According to DD-RSH-CAM, a Te vacancy in double perovskite Ba2CaTeO6 (remark: further charges may be stable) has a (0/2-) thermodynamic transition level above the valence band edge of 3.65 eV, a (0/2-) thermodynamic transition level below the conduction band edge of 3.24 eV, a (2-/5-) thermodynamic transition level above the valence band edge of 4.33 eV, a (2-/5-) thermodynamic transition level below the conduction band edge of 2.56 eV, a (5-/6-) thermodynamic transition level above the valence band edge of 4.80 eV and a (5-/6-) thermodynamic transition level below the conduction band edge of 2.09 eV.
According to DFT-r2SCAN, a disordered solid solution of V5SSe3 (space group No. 87) (remark: The cell didn't keep the structure that is given, since the atoms of one kind of site moved 0.16 Å together, so its values are those of a distorted form) has a mean atomic volume of 17.9 Å3/atom.
According to DFT-r2SCAN, a disordered solid solution of InTa0.1Nb0.9O4 (space group No. 13) has an E_form of -2.52 eV atom⁻¹.
According to DFT-r2SCAN, the (10-11) surface of Hf3Nb2Ga3 (space group P63/mcm) (ending in half a plane of Hf over Ga) has an average surface stress (fxx + fyy)/2 (positive in tension) of 2.0 N/m.